Task: estimate the r2SCAN+rVV10 result for the band of the bend of OH bonded to C and Hf (the lower in wavenumber of 2 such; one mode per cell) at the reacting site after the step O-HfCl3* + glycol → O-HfCl2(OCH2CH2OH)* + HCl (earlier: HfCl4 binds at O-H and loses Cl as HCl) on α-cristobalite SiO2(101) with 4.9 single silanols per nm² (1.6 nm² cell) (remark: such values missed their lab check in r2SCAN+rVV10; the product may have lower forms; less sure, as it couples to atoms that were held).
Answer: harmonic wavenumber 442 cm-1

Task: estimate the DFT-PBEsol result for the band of the scissor of CH2 bonded to three Ru (one mode per cell) at the reacting site after the step Me* → CH2* + H* (earlier: Me is adsorbed alone) on pristine Ru(0001) slab (1.0 nm² per periodic cell) (remark: such values missed their lab check in r2SCAN+rVV10; the product may have lower forms).
Answer: harmonic wavenumber 1504 cm-1

Q: What does HSE06 at r2SCAN's lattice give for a boron-for-gallium substitution next to an oxygen-for-arsenic substitution (B_Ga–O_As) in zinc-blende gallium arsenide (F-43m, cubic) (charge -1, Cs symmetry, local vibrational mode: the 3rd highest of 4)?
A: The harmonic wavenumber (64-site cell, one k-point) is 462 cm-1.

Q: What does r2SCAN+rVV10 give for the band of the antisymmetric Si-B stretch of BH2 bonded to two Si (mixed with the motion of the slab's own bonds; one mode per cell) at the reacting site after the step B2H6(g) → BH3* + BH3(g) (at the two atoms of one dimer (bare Si and bare Si)) on otherwise H-terminated Si0.25Ge0.75(001)-(2×1) (2.5 nm² per periodic cell) (remark: the product may have lower forms)?
A: The harmonic wavenumber is 407 cm-1 and the harmonic wavenumber with D in place of H is 404 cm-1.

Task: estimate the DFT-PBEsol result for a sulfur substitutional next to oxygen in an interstitial position (S_Ge–O_i) in diamond-cubic germanium (Fd-3m, cubic) (at the measured lattice, charge +1, Cs symmetry, local vibrational mode: the 3rd highest of 3) (remark: the cell may be too small).
Answer: harmonic wavenumber (64-site cell, one k-point) 294 cm-1

Task: estimate the r2SCAN+rVV10 result for the band of the C-O stretch of CO bonded to Ru (the higher in wavenumber of 2 such; one mode per cell) at the reacting site after the step Ru(chd)(CO)3 → Ru(chd)(CO)2* + CO (chd = 1,3-cyclohexadiene) on β-Si3N4(0001) surface terminated with 6.0 NH2 and 6.0 NH per nm² (1.5 nm² per periodic cell) (remark: such values missed their lab check in r2SCAN+rVV10; the product may have lower forms).
Answer: harmonic wavenumber 2017 cm-1 and harmonic wavenumber with D in place of H 2016 cm-1

Q: What does RPBE at r2SCAN's lattice give for a carbon-for-oxygen substitution next to a titanium-for-indium substitution (C_O–Ti_In) in bixbyite indium oxide (Ia-3, cubic) (charge +1, C1 symmetry, local vibrational mode: the highest of 2) (remark: its lab check passed, but had no case like this)?
A: The harmonic wavenumber is 827 cm-1.

Q: What does HSE06 at r2SCAN's lattice give for the phosphorus self-interstitial (P_i) in zinc-blende indium phosphide (F-43m, cubic) (charge +1, Cs symmetry, local vibrational mode: the 3rd highest of 7 found about its light atoms, mostly of atoms other than the defect's P)?
A: The harmonic wavenumber (64-site cell, one k-point) is 379 cm-1.

Q: What does DFT-r2SCAN give for a boron-for-silicon substitution next to a phosphorus-for-silicon substitution (B_Si–P_Si) in zinc-blende silicon carbide (3C polytype, charge 0, Cs symmetry, local vibrational mode: the 3rd highest of 4, in a phonon gap) (remark: its lab check passed, but had no case like this)?
A: The harmonic wavenumber is 692 cm-1 and the harmonic wavenumber (¹⁰B in place of ¹¹B at the defect's B) is 699 cm-1.

Q: What does DFT-PBEsol give for the band of the Ga-O stretch of OH bonded to Ga (mixed with the bend of OH bonded to two Zn; the lower in wavenumber of 2 such; 2 modes per cell) at the reacting site before the step O-H* + WF6 → O-WF5* + HF on amorphous InGaZnO4 with a surface OH density of 6.9 nm⁻² (1.2 nm² per periodic cell) (remark: such values missed their lab check in r2SCAN+rVV10; one small patch, and a learned potential made the glass)?
A: The harmonic wavenumber (intensity-weighted mean) is 615 cm-1.

Q: What does PBEsol at r2SCAN's lattice give for a silver-for-zinc substitution next to a sulfur-for-oxygen substitution (Ag_Zn–S_O) in wurtzite zinc oxide (charge 0, nearly C3v symmetry, local vibrational mode: the highest of 3, mainly a stretch of Ag-S, in a phonon gap) (remark: its lab check passed, but had no case like this)?
A: The harmonic wavenumber is 347 cm-1.

Q: What does r2SCAN+rVV10 give for the band of the bend of CH bonded to two C and three W (mixed with the bend of CH bonded to two C and W; the highest in wavenumber of 3 such; one mode per cell) at the reacting site after the step RuCp2 → Ru(C5H5)* + C5H5* on pristine W(110) slab (1.1 nm² per periodic cell) (remark: such values missed their lab check in r2SCAN+rVV10; the product may have lower forms)?
A: The harmonic wavenumber is 1193 cm-1 and the harmonic wavenumber with D in place of H is 940 cm-1.

Task: estimate the rev-vdW-DF2 result for the band of the Si-Ge stretch of GeH3 bonded to Si (mixed with the motion of the slab's own bonds; one mode per cell) at the reacting site after the step Ge2H6(g) → GeH3* + GeH3* (at the two atoms of one dimer (bare Si and bare Sn)) on H/Si(001)-(2×1) (fully covered apart from the reacting sites) (2.4 nm² per periodic cell) (remark: the product may have lower forms; less sure, as it couples to atoms that were held).
Answer: harmonic wavenumber 397 cm-1

Q: What does DFT-HSE06 give for F on S's site next to O on S's site in 2H-MoS2 (P63/mmc) (2H polytype, at the measured lattice, charge -1, Cs symmetry, local vibrational mode: the 2nd highest of 4) (remark: may lie within the host's longitudinal optical band)?
A: The harmonic wavenumber is 511 cm-1.

Task: estimate the DFT-r2SCAN result for a silicon-for-gallium substitution next to hydrogen in an interstitial position (Si_Ga–H_i) in zinc-blende gallium phosphide (charge 0, C3v symmetry, local vibrational mode: the 3rd highest of 4, 2-fold degenerate).
Answer: harmonic wavenumber 478 cm-1, harmonic wavenumber (64-site cell, one k-point) 471 cm-1 and harmonic wavenumber (³⁰Si in place of ²⁸Si at the defect's Si) 469 cm-1

Task: estimate the DFT-PBEsol result for the band of the Hf-O stretch of OH bonded to two Hf (one mode per cell) at the reacting site before the step O-H* + O-MoO2Cl* → (O)2MoO2* + HCl (earlier: MoO2Cl2 binds at O-H and loses Cl as HCl) on hydroxylated monoclinic HfO2(-111) slab carrying 2.3 bridging and 2.3 terminal OH groups per square nanometer (1.3 nm² per periodic cell) (remark: such values missed their lab check in r2SCAN+rVV10; other bonds also changed, which the equation doesn't show; less sure, as it couples to atoms that were held).
Answer: harmonic wavenumber 505 cm-1

Q: What does DFT-PBEsol give for the band of the O-H stretch of hydrogen-bonded OH bonded to two Al (the higher in wavenumber of 2 such; 2 modes per cell) at the reacting site after the step O-H* + MoOCl4 → O-MoOCl3* + HCl on hydroxylated α-Al2O3(0001) (15.3 bridging OH/nm²) (1.4 nm² per periodic cell) (remark: such values missed their lab check in r2SCAN+rVV10; the product may have lower forms)?
A: The harmonic wavenumber (intensity-weighted mean) is 3515 cm-1.

Task: estimate the DFT-PBEsol result for the band of the Mo-Cl stretch of Cl bonded to Mo (one mode per cell) at the reacting site after the step MoO2Cl2 → MoO2Cl* + Cl* on InAs(110) (bare) (1.6 nm² per periodic cell) (remark: the product may have lower forms).
Answer: harmonic wavenumber 441 cm-1

Task: estimate the PBEsol at r2SCAN's lattice result for a lithium-for-gallium substitution next to a silicon-for-gallium substitution (Li_Ga–Si_Ga) in monoclinic gallium oxide (charge -1, at a 4-fold site of Ga and a 6-fold site of Ga, C1 symmetry, local vibrational mode: the 3rd highest of 4, mainly a stretch of O-Si) (remark: its lab check passed, but had no case like this).
Answer: harmonic wavenumber 837 cm-1

Task: estimate the DFT-r2SCAN result for a nitrogen-for-sulfur substitution (N_S) in zinc-blende ZnS (F-43m, cubic) (charge -1, Td symmetry, local vibrational mode: the highest of 2, 3-fold degenerate).
Answer: harmonic wavenumber 568 cm-1, harmonic wavenumber (64-site cell, one k-point) 565 cm-1 and harmonic wavenumber (¹⁵N in place of ¹⁴N at the defect's N) 550 cm-1

Task: estimate the r2SCAN+rVV10 result for a loss peak (mostly the symmetric N-H stretch of NH2 bonded to Hf) in the infrared difference spectrum (after less before, reacting groups only, field normal to the surface, 20 cm-1 line width) of the step N-H* + N-Hf(NH2)3* → (N)2Hf(NH2)2* + NH3 (earlier: HfCl4 binds at N-H and loses Cl as HCl, then NH3 replaces the grafted group's Cl with NH2, releasing HCl (three times)) on AlN(10-10) with 1 ML NH2 atop surface Al and 1 ML H atop surface N (one per site) (0.9 nm² per periodic cell) (remark: the product may have lower forms).
Answer: harmonic wavenumber 3492 cm-1